First-principles data

* hydroxyl-covered monoclinic ZrO2(-111) with a bridging OH density of 4.5 × 10¹⁴ cm⁻², surface Zr atom (bonded to 6 O, and to F of the adsorbate; 1.5 Å below the adsorbate-free surface's top heavy atom; one of 2 alike) beside intact adsorbed SiF4, 0.75 nm⁻² coverage: r2SCAN on r2SCAN+rVV10 geometries (remark: a bond of the surface opens) Zr Bader charge (ground state) 2.67 e, Bader atomic charge q(Zr) in the core-hole final state, hole charge counted 2.72 e, CLS_max − CLS_min for Zr 3d5/2 over like atoms (initial state) 0.09 eV